First-principles data

Compound & Symmetry & Theory & Shear modulus [GPa] & Young's modulus [GPa] \\
\hline
TiNiAl$_2$ & No. 63 & r²SCAN & 75 & 191 \\